Compound; Space group; Method; Result
CoRh5; P4/mmm; DFT-r2SCAN; "⟨V_Bader⟩(Co) 10.3 Å^3; ⟨V_Bader⟩(Rh) 14.0 Å^3"
MnAu2Br6; C2/c; r2SCAN+U+rVV10; "⟨V_Bader⟩(Mn) 12.7 Å^3; ⟨V_Bader⟩(Au) 22.9 Å^3; ⟨V_Bader⟩(Br) 32.3 Å^3"
potassium sodium titanium fluoride (KNaTiF6); P312, trigonal; DFT-r2SCAN; "⟨V_Bader⟩(K) 20.7 Å^3; ⟨V_Bader⟩(Na) 8.2 Å^3; ⟨V_Bader⟩(Ti) 6.5 Å^3; ⟨V_Bader⟩(F) 17.4 Å^3"
C12H30N2O7; R3, rhombohedral; r2SCAN+rVV10; "⟨V_Bader⟩(C) 7.3 Å^3; ⟨V_Bader⟩(H) 5.4 Å^3; ⟨V_Bader⟩(O) 15.5 Å^3; ⟨V_Bader⟩(N) 8.3 Å^3"